Simulation summary

Crystal & Symmetry & Case & Theory & Result \\
\hline
tetragonal FeTi$_{4}$ & I4/m & - & r2SCAN meta-GGA & DOS within ~0.2 eV of E$_{F}$ 1.213 states/eV per atom \\
trigonal PtSnTiSe$_{6}$ & P3m1 & +2% axial strain along [1-100] at fixed cross-section & vdW-DF3-opt1 & DOS within ~0.2 eV of E$_{F}$ 0.227 states/eV per atom \\
cubic Pd$_{6}$Zn$_{2}$B & Fm-3m & keeping the Mg$_{2}$Pd$_{6}$B lattice & HSE06 hybrid DFT & DOS within ~0.2 eV of E$_{F}$ 0.192 states/eV per atom \\
Ce2Rh3Al & R-3m & on the lattice of La2Rh3Al & PBEsol+SOC & DOS within ~0.2 eV of E$_{F}$ 1.791 states/eV per atom; maximum atom-resolved spin moment 0.318 μB; magnitude of the largest atomic orbital magnetic moment 0.134 μB \\
hexagonal CuPtSr$_{2}$ & P6$_{3}$/mmc & (0001) biaxial strain, ε = +3% & DFT (PBEsol) & DOS within ~0.2 eV of E$_{F}$ 0.665 states/eV per atom; energy relative to the unstrained structure 17.03 meV per atom; avg. in-plane stress (+ = tension) 2.755 GPa \\
tetragonal AlCo$_{5}$ & P4/mmm & keeping the Pt$_{5}$Al lattice & DFT (PBEsol) & DOS within ~0.2 eV of E$_{F}$ 1.383 states/eV per atom; DOS spin polarization near E$_{F}$ -73.23 %; maximum atom-resolved spin moment 1.906 μB \\
Sc4Bi2PSe & P4/mmm & - & HISS & DOS within ~0.2 eV of E$_{F}$ 0.224 states/eV per atom; G$_{VRH}$ 51.84 GPa; modulus of elasticity (Hill average) 128.1 GPa; elastic tensor component C$_{11}$ 180.3 GPa; elastic tensor component C$_{12}$ 30.18 GPa; elastic tensor component C$_{13}$ 31.58 GPa \\
orthorhombic CuGe$_{2}$SeTe$_{2}$ & Imm2 & - & r2SCAN meta-GGA & DOS within ~0.2 eV of E$_{F}$ 0.445 states/eV per atom \\